Computed values

[DFT (r2SCAN)] H4TaV (I41/amd, no. 141): magnetization M = 0.00 μB/atom
[DFT (r2SCAN)] Lu2O5Zr (I-4m2, no. 119): V/N = 13.1 Å³/atom
[anisotropic Eliashberg theory in PBEsol] GeP3 (R-3m, no. 166): T_c (aniso. Eliashberg) = 0.4 K
[r²SCAN+rVV10] NaCu2S2 (P42/m): ρ = 3.60 g/cc, cohesive energy per atom = 3.66 eV/atom, DOS at the Fermi level = 0.325 per eV per atom
[DFT (r2SCAN)] Ta2Zn (I4/mmm, no. 139), spin polarization neglected: ρ = 14.20 g/cc, cohesive energy per atom = 5.70 eV/atom, DOS at the Fermi level = 1.083 per eV per atom
[DFT (r2SCAN)] As2MgO6 (P-31m, no. 162) (remark: without LO-TO splitting): highest phonon wavenumber at q = 0 (without LO–TO splitting) = 753 cm-1
[r²SCAN+rVV10] ClSY (Pmmn, no. 59): formation energy = -2.55 eV/atom
[DFT (r2SCAN)] Al3Ge3ILi4O12 (P-43n, no. 218): ion-clamped dielectric constant = 2.66, min ω_opt(Γ) = 54 cm-1, highest phonon frequency at Γ with the non-analytical term correction = 919 cm-1, mean infrared-active phonon frequency = 176 cm-1
[DFT (PBEsol)] Y2AgAu2 (I4/mmm): direction-averaged CLTE (PBEsol, full QHA, T = 300 K) = 15.2 ppm/°C, degree of compensation of positive thermal expansion by NTE modes at T = 300 K, calculated with PBEsol = 0.0 %, mismatch of mean α_L(300 K) with 21 × 10⁻⁶ K⁻¹ (DFT-PBEsol) = 7.1 ppm/°C
[r²SCAN+rVV10] CaSeTe2Y2 (Immm, no. 71): photon-energy span of the optically clear window above the lowest-lying plasmon mode = 0.00 eV, width of the spectral range with hyperbolic behavior = 0.19 eV, metric chroma (C*) = 14, L* = 49, a* (CIE 1976 L*a*b*) = 10, b* value = 9
[hybrid DFT (HSE06)] MgSb2O4 (P21/c): calculated band gap = 3.31 eV
[DFT (r2SCAN)] HgKLiS2 (P3m1, no. 156): m_h* along the heaviest direction = 2.84 m0, separation ΔE between the top valence band and the next lower band at the hole band edge = 0.00 eV, minimum same-k energy spacing from the lowest conduction band to the next near the conduction band minimum = 3.47 eV, closest approach in energy of the top valence band to the next lower band around the VBM = 0.00 eV, magnitude of the exchange splitting of the conduction band edge = 0.00 eV, magnitude of the exchange splitting of the valence band edge = 0.00 eV
[r²SCAN+rVV10] BrINb2S2 (Imm2, no. 44): ρ = 5.30 g/cc, cohesive energy per atom = 4.92 eV/atom
[DFT (PBEsol)] AuBa (Pnma, no. 62): phonon-limited electrical resistivity at 300 K in the lowest-resistivity direction = 34.08 μΩ cm, ratio of the largest to the smallest principal resistivity = 1.58, ρ_ph(77 K) from Ziman's resistivity formula = 10.37 μΩ cm, phonon-limited (1/ρ)(dρ/dT) at T = 300 K = 0.34 % per K, Drude transport lifetime τ_tr at T = 300 K = 13.0 fs, unscreened plasma energy ħω_p calculated with the PBEsol functional = 2.89 eV
[DFT (r2SCAN)] Hf2Ir4NiPt (P4/mmm, no. 123): formation energy ΔE_cp relative to the most competing phases = 20 meV/atom, DOS at the Fermi level = 0.51 per eV per atom
[DFT (r2SCAN)] F6KO5Ta3 (R32, no. 155): ρ = 4.96 g/cc, cohesive energy per atom = 6.25 eV/atom